Computed values

Compound, Symmetry, System, Method, Result
tetragonal CrFeTeO6, P42nm, temperature: 300 K, r2SCAN+U, lattice heat conductivity 25 W/(m·K); monoisotopic lattice thermal conductivity 25 W/(m·K); lattice thermal conductivity κL for 100 nm grains 12 W/(m·K); thermal diffusivity of the lattice 8.9 mm²/s; volumetric heat capacity at constant volume 2.80 MJ/(m³ K); heat-capacity-weighted anharmonic linewidth (% of frequency) 0.84
orthorhombic yttrium oxide fluoride, Pbca, temperature: 600 K, DFT-r2SCAN, κph ∥ a 3.1 W/(m·K); lattice thermal conductivity κl in the b direction 2.5 W/(m·K); κL along c 2.7 W/(m·K)